We ran MACE-MPA-0 (machine-learned potential) on Cd2SnGeO6 in R3 (+0.8% biaxial strain in the (0001) plane) and found that its mean atomic volume is 12.8 Å^3/atom.
We ran PBE+D3(BJ) on BiSb3S6 in R3m and found that its mean atomic volume is 24.1 Å^3/atom.
We ran PET-OMat-S (machine-learned potential) on CaHgGeSe3 in P-6 and found that its mean atomic volume is 32.4 Å^3/atom.
We ran PET-OMAD-S+D3(BJ) (machine-learned potential) on ordered Mg0.875Zn0.125O in Cmmm (-1.5% uniaxial strain along [100]) and found that its mean atomic volume is 9.1 Å^3/atom.